cubic KSrMg$_{4}$ (F-43m, #216)
functional: r2SCAN meta-GGA
resistivity at 300 K: 23.7 μΩ cm

cubic Ba$_{2}$RuAlO$_{6}$ (Fm-3m, #225)
functional: r²SCAN+D3(BJ)-ATM
remark: not the ground state
volume: 12.2 Å³/atom

tetragonal Au$_{3}$Pt (I4/mmm, #139)
functional: GGA-PBEsol
density of states within about 0.2 eV of the Fermi level: 0.337 states/eV per atom
mean Fermi velocity: 8.746 10⁵ m/s
Drude plasma energy (mean over directions): 6.799 eV
Drude plasma energy (in the basal plane): 6.583 eV
Drude plasma energy (along c): 7.210 eV
resistivity times mean free path, ρλ (mean over directions): 10.67 10⁻¹⁶ Ω m²

trigonal GaAl$_{5}$N$_{5}$P (P3m1, #156), (0001) biaxial strain, ε = +1%
functional: r2SCAN meta-GGA
volume: 11.9 Å³/atom